Relaxed structures from a DFT study of W on Si's site at the 30° Shockley partial in Si (Fd-3m)

They can include metastable forms and reference structures, such as a clean host or a free molecule. Learned potentials proposed many of the starting structures, and made any amorphous part.

The defect in the dipole's cell (Si575W, net moment 2 μB), relaxed in r2SCAN:
576
Lattice="20.5541 -18.8822 0.9265 19.5229 18.8822 -0.7957 0 0 15.3992" pbc="T T T"
Si 12 9.03 -0.317
Si 27.563 9.824 -0.265
Si 16.5 5.891 -0.151
Si 25.382 6.67 -0.176
Si 25.36 9.019 -0.184
Si 14.238 9.811 -0.202
Si 14.26 12.178 -0.181
Si 16.549 3.536 -0.086
Si 23.227 3.53 -0.072
Si 23.172 5.882 -0.125
Si 18.726 6.668 -0.123
Si 18.708 9.024 -0.138
Si 20.931 9.806 -0.134
Si 20.939 12.162 -0.105
Si 23.159 12.947 -0.132
Si 16.502 12.953 -0.115
Si 23.194 15.303 -0.066
Si 21.019 2.741 -0.047
Si 16.559 15.312 -0.042
Si 18.802 16.105 -0.017
Si 12.379 -0.41 0.14
Si 18.913 -0.395 0.081
Si 14.55 0.391 0.067
Si 21.119 0.387 0.061
Si 12.421 -2.778 0.265
Si 25.759 -2.746 0.253
Si 28.09 -6.659 0.404
Si 10.286 -6.035 0.435
Si 10.283 -3.727 0.436
Si 30.33 -3.443 0.444
Si 30.325 -5.835 0.504
Si 8.047 -6.727 0.555
Si 5.878 -2.776 0.671
Si 32.6 -2.716 0.829
Si 5.953 -0.395 0.849
Si 3.788 0.403 0.939
Si 39.551 -0.41 1.067
Si 37.361 0.396 1.12
Si 4.067 2.756 1.158
Si 6.333 3.528 1.243
Si 32.821 -0.375 1.282
Si 6.378 5.894 1.319
Si 33.115 3.608 1.433
Si 33.133 5.947 1.479
Si 8.628 6.648 1.518
Si 28.7 6.717 1.608
Si 28.685 9.055 1.63
Si 10.882 9.842 1.578
Si 9.186 -0.625 1.717
Si 10.951 2.694 1.68
Si 30.906 2.875 1.651
Si 13.137 5.88 1.68
Si 26.505 5.896 1.737
Si 15.36 9.031 1.737
Si 13.174 3.517 1.762
Si 26.548 3.543 1.787
Si 19.843 5.881 1.81
Si 15.368 6.669 1.759
Si 22.06 6.664 1.8
Si 22.038 9.016 1.788
Si 17.592 9.809 1.784
Si 24.253 9.798 1.751
Si 24.254 12.147 1.775
Si 17.608 12.169 1.813
Si 19.837 12.952 1.829
Si 28.83 -0.377 1.943
Si 24.479 0.391 1.939
Si 17.679 2.748 1.861
Si 24.35 2.744 1.852
Si 19.897 3.527 1.867
Si 19.887 15.309 1.901
Si 22.113 16.105 1.883
Si 15.596 -0.398 2.04
Si 22.274 -0.4 1.976
Si 11.246 0.368 2.037
Si 17.799 0.397 2
Si 17.964 -16.117 2.096
Si 20.19 -15.321 2.078
Si 20.24 -12.964 2.149
Si 20.177 -3.532 2.111
Si 15.724 -2.752 2.126
Si 22.395 -2.752 2.118
Si 15.821 -12.157 2.204
Si 22.469 -12.18 2.166
Si 15.819 -9.808 2.228
Si 22.488 -9.819 2.186
Si 18.036 -9.026 2.192
Si 24.721 -9.039 2.246
Si 18.016 -6.673 2.18
Si 24.71 -6.677 2.223
Si 13.569 -5.905 2.241
Si 20.233 -5.887 2.168
Si 13.526 -3.551 2.191
Si 26.903 -3.526 2.219
Si 11.383 -9.065 2.346
Si 26.942 -5.889 2.301
Si 9.169 -2.884 2.328
Si 29.127 -2.704 2.3
Si 30.891 0.615 2.262
Si 29.208 -9.852 2.4
Si 11.374 -6.727 2.37
Si 31.453 -6.658 2.462
Si 6.942 -5.957 2.5
Si 6.961 -3.619 2.546
Si 33.701 -5.904 2.661
Si 33.745 -3.54 2.736
Si 7.256 0.364 2.697
Si 36.013 -2.774 2.817
Si 2.716 -0.409 2.859
Si 0.525 0.396 2.911
Si 36.289 -0.42 3.038
Si 34.125 0.382 3.131
Si 7.478 2.705 3.151
Si 34.198 2.763 3.308
Si 32.026 6.716 3.423
Si 9.748 3.433 3.536
Si 29.791 3.717 3.543
Si 9.754 5.825 3.477
Si 29.787 6.025 3.544
Si 11.995 9.031 3.533
Si 11.989 6.65 3.578
Si 27.581 9.81 3.585
Si 14.318 2.737 3.728
Si 27.653 2.769 3.714
Si 16.495 5.885 3.7
Si 23.183 5.882 3.722
Si 18.721 6.665 3.727
Si 25.393 6.674 3.671
Si 18.707 9.023 3.711
Si 25.368 9.023 3.664
Si 14.233 9.815 3.65
Si 20.931 9.807 3.715
Si 14.253 12.184 3.675
Si 20.945 12.164 3.743
Si 23.168 12.95 3.716
Si 16.496 12.954 3.741
Si 27.697 0.402 3.84
Si 21.027 2.743 3.801
Si 16.543 3.527 3.767
Si 23.236 3.529 3.775
Si 16.547 15.314 3.818
Si 23.215 15.307 3.779
Si 18.788 16.105 3.84
Si 18.954 -0.385 3.914
Si 25.525 -0.398 3.913
Si 14.438 0.387 3.948
Si 21.161 0.39 3.898
Si 21.276 -16.12 3.995
Si 16.882 -15.316 4.045
Si 23.521 -15.335 4.016
Si 19.051 -2.736 4.018
Si 12.226 -0.428 4.047
Si 16.916 -12.959 4.11
Si 23.582 -12.98 4.085
Si 19.136 -12.174 4.083
Si 19.143 -9.818 4.111
Si 21.362 -9.028 4.097
Si 21.351 -6.672 4.1
Si 16.9 -5.889 4.104
Si 23.576 -5.897 4.131
Si 16.847 -3.536 4.05
Si 23.525 -3.54 4.065
Si 12.415 -2.774 4.123
Si 25.746 -2.745 4.106
Si 25.82 -12.189 4.161
Si 12.501 -9.835 4.242
Si 25.859 -9.821 4.178
Si 14.703 -9.027 4.158
Si 14.69 -6.678 4.154
Si 28.096 -9.039 4.297
Si 28.095 -6.659 4.252
Si 10.244 -5.915 4.292
Si 30.333 -5.84 4.349
Si 10.224 -3.554 4.3
Si 30.345 -3.452 4.287
Si 8.045 -6.726 4.407
Si 5.918 -2.793 4.513
Si 6.132 -0.432 4.636
Si 32.629 -2.735 4.658
Si 3.924 0.389 4.744
Si 30.935 0.612 4.718
Si 32.985 -0.405 5.027
Si 39.492 -0.409 4.957
Si 37.298 0.393 5.022
Si 4.084 2.752 5.002
Si 6.347 3.518 5.077
Si 6.387 5.887 5.16
Si 33.133 3.612 5.254
Si 33.139 5.95 5.324
Si 30.932 2.864 5.373
Si 8.633 6.646 5.363
Si 10.878 9.843 5.43
Si 10.922 2.68 5.545
Si 13.127 5.87 5.534
Si 28.697 6.722 5.507
Si 28.687 9.058 5.505
Si 13.158 3.502 5.616
Si 26.543 3.547 5.638
Si 26.5 5.899 5.594
Si 15.361 6.662 5.609
Si 22.062 6.663 5.646
Si 15.357 9.025 5.585
Si 22.038 9.015 5.636
Si 17.59 9.805 5.632
Si 24.253 9.796 5.6
Si 24.25 12.144 5.629
Si 28.988 -0.357 5.692
Si 17.684 2.747 5.709
Si 24.345 2.746 5.71
Si 19.901 3.528 5.714
Si 19.845 5.882 5.657
Si 17.611 12.164 5.659
Si 19.841 12.951 5.676
Si 19.894 15.308 5.743
Si 22.122 16.106 5.723
Si 15.632 -0.399 5.846
Si 17.827 0.395 5.824
Si 24.445 0.393 5.833
Si 20.181 -15.322 5.934
Si 22.248 -0.4 5.856
Si 17.952 -16.12 5.955
Si 20.233 -12.966 6.001
Si 15.825 -12.155 6.049
Si 22.471 -12.202 6.01
Si 22.525 -9.845 5.982
Si 18.022 -9.02 6.027
Si 18.01 -6.668 6.032
Si 20.217 -5.864 6
Si 13.533 -3.555 6.04
Si 20.168 -3.514 5.953
Si 15.73 -2.753 5.969
Si 22.392 -2.753 5.971
Si 11.089 0.348 5.987
Si 15.809 -9.806 6.072
Si 24.745 -9.03 6.093
Si 24.718 -6.668 6.069
Si 13.575 -5.908 6.084
Si 26.951 -5.878 6.146
Si 26.92 -3.509 6.064
Si 29.156 -2.689 6.135
Si 11.386 -9.068 6.174
Si 11.378 -6.731 6.172
Si 29.206 -9.853 6.251
Si 31.446 -6.656 6.317
Si 9.143 -2.874 6.305
Si 6.936 -5.96 6.354
Si 6.943 -3.623 6.425
Si 33.692 -5.898 6.52
Si 33.73 -3.53 6.603
Si 35.993 -2.766 6.677
Si 2.778 -0.407 6.656
Si 0.585 0.398 6.721
Si 7.091 0.393 6.651
Si 36.151 -0.402 6.934
Si 9.141 -0.622 6.961
Si 33.942 0.415 7.043
Si 7.449 2.723 7.021
Si 34.152 2.776 7.166
Si 9.747 5.83 7.331
Si 32.03 6.717 7.272
Si 9.733 3.442 7.393
Si 29.852 3.546 7.379
Si 29.831 5.906 7.387
Si 11.985 6.65 7.429
Si 11.995 9.03 7.381
Si 27.566 9.824 7.435
Si 16.5 5.889 7.548
Si 25.383 6.67 7.524
Si 25.362 9.019 7.515
Si 14.235 9.811 7.497
Si 14.259 12.178 7.519
Si 27.853 0.422 7.633
Si 14.331 2.737 7.574
Si 27.662 2.768 7.556
Si 16.55 3.533 7.614
Si 23.227 3.53 7.627
Si 23.173 5.882 7.574
Si 18.726 6.667 7.576
Si 18.708 9.024 7.561
Si 20.931 9.806 7.565
Si 20.94 12.162 7.594
Si 23.159 12.948 7.568
Si 16.502 12.953 7.584
Si 23.193 15.304 7.634
Si 25.64 -0.389 7.731
Si 21.019 2.741 7.652
Si 16.559 15.312 7.658
Si 18.801 16.105 7.683
Si 21.289 -16.116 7.839
Si 12.379 -0.411 7.839
Si 18.914 -0.395 7.781
Si 14.551 0.39 7.767
Si 21.119 0.387 7.76
Si 16.854 -15.331 7.899
Si 23.531 -15.326 7.861
Si 23.586 -12.968 7.938
Si 19.118 -12.202 7.936
Si 21.348 -6.589 7.943
Si 16.839 -3.535 7.904
Si 23.542 -3.523 7.914
Si 19.047 -2.748 7.878
Si 16.895 -12.977 7.963
Si 25.827 -12.195 8.006
Si 19.068 -9.847 7.968
Si 25.852 -9.827 8.034
Si 14.706 -9.032 8.015
W 21.371 -9.031 7.971
Si 14.681 -6.682 8.008
Si 16.891 -5.889 7.957
Si 23.601 -5.881 7.982
Si 12.422 -2.778 7.965
Si 25.766 -2.738 7.953
Si 12.493 -9.819 8.094
Si 28.088 -9.041 8.149
Si 28.089 -6.66 8.103
Si 10.288 -6.035 8.135
Si 10.284 -3.727 8.135
Si 30.329 -3.443 8.144
Si 30.324 -5.835 8.203
Si 8.048 -6.727 8.255
Si 5.877 -2.775 8.37
Si 32.599 -2.717 8.529
Si 5.952 -0.394 8.549
Si 3.787 0.407 8.64
Si 39.551 -0.409 8.766
Si 37.36 0.395 8.82
Si 4.065 2.761 8.863
Si 6.333 3.529 8.943
Si 32.819 -0.377 8.983
Si 6.379 5.894 9.019
Si 33.114 3.608 9.133
Si 33.132 5.946 9.18
Si 8.628 6.648 9.218
Si 28.7 6.717 9.308
Si 28.687 9.055 9.331
Si 10.879 9.841 9.279
Si 9.186 -0.625 9.416
Si 10.95 2.694 9.38
Si 30.906 2.875 9.352
Si 13.137 5.88 9.38
Si 26.505 5.896 9.437
Si 15.358 9.031 9.436
Si 24.254 9.798 9.45
Si 13.174 3.517 9.461
Si 26.549 3.543 9.487
Si 19.843 5.881 9.51
Si 15.368 6.669 9.458
Si 22.06 6.663 9.5
Si 22.038 9.016 9.487
Si 17.591 9.809 9.483
Si 24.254 12.147 9.474
Si 17.607 12.169 9.512
Si 19.837 12.952 9.529
Si 28.831 -0.376 9.643
Si 24.48 0.391 9.639
Si 17.68 2.746 9.562
Si 24.351 2.745 9.552
Si 19.897 3.526 9.567
Si 19.887 15.309 9.6
Si 22.112 16.105 9.583
Si 15.596 -0.399 9.741
Si 22.274 -0.4 9.676
Si 11.246 0.368 9.736
Si 17.801 0.394 9.703
Si 17.963 -16.119 9.796
Si 20.189 -15.321 9.779
Si 20.173 -3.521 9.82
Si 15.725 -2.753 9.828
Si 22.396 -2.753 9.818
Si 20.237 -12.965 9.852
Si 15.82 -12.159 9.905
Si 22.472 -12.199 9.87
Si 15.804 -9.809 9.939
Si 18.016 -9.022 9.909
Si 18.011 -6.67 9.879
Si 24.714 -6.676 9.927
Si 13.569 -5.905 9.942
Si 20.223 -5.874 9.885
Si 13.527 -3.552 9.891
Si 26.906 -3.524 9.92
Si 22.538 -9.839 9.961
Si 11.386 -9.065 10.048
Si 24.756 -9.038 9.962
Si 26.944 -5.888 10.003
Si 9.169 -2.885 10.027
Si 29.129 -2.702 10
Si 30.891 0.615 9.963
Si 29.206 -9.851 10.103
Si 11.374 -6.727 10.071
Si 31.452 -6.658 10.162
Si 6.942 -5.957 10.199
Si 6.961 -3.619 10.245
Si 33.701 -5.905 10.361
Si 33.745 -3.54 10.437
Si 7.256 0.364 10.397
Si 36.013 -2.774 10.516
Si 2.716 -0.408 10.559
Si 0.525 0.396 10.612
Si 36.289 -0.42 10.738
Si 34.125 0.382 10.83
Si 7.478 2.705 10.851
Si 34.199 2.763 11.008
Si 32.026 6.716 11.124
Si 9.748 3.433 11.236
Si 29.791 3.717 11.244
Si 9.754 5.825 11.177
Si 29.786 6.025 11.244
Si 11.996 9.031 11.233
Si 11.989 6.65 11.278
Si 14.233 9.815 11.35
Si 27.581 9.809 11.284
Si 14.318 2.737 11.427
Si 27.653 2.769 11.414
Si 16.495 5.885 11.399
Si 23.183 5.882 11.422
Si 18.721 6.665 11.427
Si 25.393 6.673 11.371
Si 18.707 9.023 11.41
Si 25.368 9.023 11.364
Si 20.931 9.807 11.414
Si 14.254 12.184 11.374
Si 20.945 12.164 11.442
Si 23.168 12.949 11.415
Si 16.496 12.954 11.44
Si 27.697 0.401 11.54
Si 21.027 2.742 11.5
Si 16.543 3.527 11.466
Si 23.235 3.528 11.475
Si 16.547 15.314 11.517
Si 23.215 15.307 11.478
Si 18.787 16.105 11.539
Si 18.954 -0.388 11.621
Si 25.525 -0.398 11.613
Si 14.438 0.387 11.648
Si 21.161 0.39 11.598
Si 21.275 -16.119 11.696
Si 16.882 -15.315 11.744
Si 23.52 -15.331 11.724
Si 19.052 -2.74 11.733
Si 12.226 -0.429 11.746
Si 16.916 -12.959 11.811
Si 23.58 -12.974 11.8
Si 19.136 -12.173 11.785
Si 19.144 -9.817 11.815
Si 21.364 -9.029 11.837
Si 21.352 -6.674 11.805
Si 16.9 -5.89 11.805
Si 23.578 -5.897 11.833
Si 16.847 -3.537 11.753
Si 23.526 -3.541 11.766
Si 12.415 -2.774 11.822
Si 25.746 -2.746 11.806
Si 25.821 -12.189 11.862
Si 12.5 -9.835 11.948
Si 25.869 -9.821 11.898
Si 14.701 -9.028 11.871
Si 14.69 -6.679 11.857
Si 28.102 -9.039 12.008
Si 28.097 -6.659 11.954
Si 10.244 -5.915 11.992
Si 30.334 -5.839 12.05
Si 10.225 -3.554 11.999
Si 30.346 -3.451 11.988
Si 8.045 -6.727 12.106
Si 5.918 -2.794 12.212
Si 6.133 -0.432 12.336
Si 32.63 -2.733 12.358
Si 3.925 0.387 12.445
Si 30.935 0.612 12.418
Si 32.986 -0.403 12.728
Si 39.491 -0.409 12.657
Si 37.299 0.395 12.722
Si 4.086 2.75 12.705
Si 6.348 3.518 12.777
Si 6.387 5.886 12.861
Si 33.133 3.613 12.954
Si 33.139 5.95 13.024
Si 30.933 2.864 13.073
Si 8.633 6.645 13.064
Si 10.883 9.843 13.132
Si 10.923 2.68 13.244
Si 13.128 5.869 13.233
Si 28.696 6.721 13.207
Si 28.684 9.058 13.206
Si 13.159 3.502 13.315
Si 26.542 3.546 13.339
Si 26.499 5.898 13.294
Si 15.362 6.662 13.308
Si 22.062 6.663 13.346
Si 15.358 9.025 13.284
Si 22.037 9.016 13.335
Si 17.591 9.804 13.332
Si 24.252 9.796 13.299
Si 24.249 12.144 13.329
Si 28.987 -0.358 13.392
Si 17.684 2.749 13.409
Si 24.345 2.745 13.41
Si 19.9 3.528 13.414
Si 19.845 5.882 13.357
Si 17.612 12.164 13.359
Si 19.841 12.95 13.375
Si 19.894 15.308 13.443
Si 22.122 16.104 13.423
Si 15.631 -0.399 13.546
Si 17.826 0.397 13.525
Si 24.444 0.391 13.533
Si 20.182 -15.32 13.635
Si 22.248 -0.401 13.555
Si 17.954 -16.117 13.655
Si 20.235 -12.962 13.703
Si 15.825 -12.154 13.749
Si 22.465 -12.175 13.719
Si 18.037 -9.026 13.743
Si 18.014 -6.673 13.732
Si 20.231 -5.888 13.721
Si 13.532 -3.555 13.741
Si 20.174 -3.534 13.665
Si 15.729 -2.753 13.67
Si 22.391 -2.754 13.671
Si 11.089 0.348 13.686
Si 15.82 -9.806 13.78
Si 22.488 -9.814 13.757
Si 24.724 -9.033 13.798
Si 24.717 -6.67 13.772
Si 13.574 -5.907 13.785
Si 26.952 -5.879 13.847
Si 26.919 -3.511 13.764
Si 29.155 -2.69 13.835
Si 11.382 -9.068 13.876
Si 11.377 -6.731 13.872
Si 29.213 -9.853 13.957
Si 31.448 -6.656 14.018
Si 9.143 -2.874 14.005
Si 6.936 -5.961 14.054
Si 6.943 -3.624 14.124
Si 33.693 -5.897 14.22
Si 33.731 -3.529 14.303
Si 35.994 -2.765 14.377
Si 2.777 -0.41 14.355
Si 0.585 0.397 14.421
Si 7.091 0.392 14.351
Si 36.153 -0.401 14.634
Si 9.141 -0.622 14.66
Si 33.945 0.42 14.743
Si 7.45 2.722 14.721
Si 34.158 2.783 14.865
Si 9.748 5.829 15.031
Si 32.029 6.716 14.972
Si 9.734 3.441 15.092
Si 29.851 3.544 15.079
Si 29.831 5.905 15.086
Si 11.986 6.65 15.129
Si 27.85 0.419 15.332
Si 14.331 2.738 15.274
Si 27.66 2.765 15.256
Si 25.637 -0.396 15.431
Si 21.289 -16.117 15.538
Si 16.861 -15.318 15.599
Si 23.53 -15.326 15.561
Si 23.582 -12.965 15.637
Si 19.131 -12.174 15.636
Si 16.84 -3.537 15.604
Si 23.532 -3.535 15.613
Si 19.047 -2.748 15.577
Si 16.908 -12.96 15.662
Si 25.825 -12.194 15.705
Si 19.144 -9.816 15.664
Si 25.848 -9.824 15.732
Si 14.705 -9.033 15.714
Si 21.367 -9.03 15.668
Si 14.682 -6.683 15.708
Si 21.354 -6.673 15.651
Si 16.893 -5.892 15.656
Si 23.582 -5.893 15.68
Si 12.491 -9.819 15.794
Si 28.087 -9.04 15.849
